| formula | space group | method | result |
|---|---|---|---|
| MgPdSn | P63mc | PBEsol | mean atomic volume 19.2 A^3/atom |
| tetragonal CsAuSe<sub>2</sub> | P4/mbm | r²SCAN | ε<sub>inf</sub> 6.67 |
| orthorhombic Sr<sub>3</sub>SnSeS<sub>3</sub> | Pmn2<sub>1</sub> | HSE06 | calculated direct gap E<sub>g</sub>^dir 0.81 eV; calculated band gap including spin-orbit coupling 0.76 eV; density 4.19 g/cm3; energy above the convex hull of competing phases 22 meV atom⁻¹ |
| Ni6SbTe2 | I4mm | linear response in PBEsol | λ<sub>ep</sub> 0.27 |